Computed values

PBEsol on HSE06 geometries gives Te on O's site in monoclinic HfO2 [P21/c] (charge -1, spin 1/2, on the O site with 3 Hf at a mean 2.08 Å, about C1 symmetry) a net spin magnetization summed over all Hf sites of 0.66 electrons, a net spin magnetization summed over all O sites of 0.33 electrons and a net spin magnetization summed over all Te sites of 0.01 electrons.